AlNbO4 (Cmcm, orthorhombic) (at the lattice parameters of AlVO4) was studied in SevenNet-l3i5 (machine-learned potential), where its bulk modulus B_0 equals 109 GPa.
C16H4F6P2Se2 (P-1) was studied in HSE06+D3(BJ), where its bulk modulus B_0 equals 12 GPa.
LaCuO3 (Pm-3m, cubic) was studied in SevenNet-0 (machine-learned potential), where its bulk modulus B_0 equals 177 GPa.
Within DFT (PBEsol), TaV4W5 (P4/mmm, tetragonal) is found to have a bulk modulus B_0 of 263 GPa.
Within PET-OMat-S (machine-learned potential), CoCu4Ag4 (I4/mmm, tetragonal) (remark: not the ground state) is found to have a bulk modulus B_0 of 110 GPa.
LiBC4N4 (P-43m, cubic) was studied in PET-OMAD-S+D3(BJ) (machine-learned potential), where its bulk modulus B_0 equals 32 GPa.
Within optB88-vdW, SeO2 (P1, triclinic) is found to have a bulk modulus B_0 of 26 GPa.
Within PET-OMAD-S (machine-learned potential), RbYBiH (R3m, rhombohedral) (at the lattice parameters of RbInBiH) is found to have a bulk modulus B_0 of 24 GPa.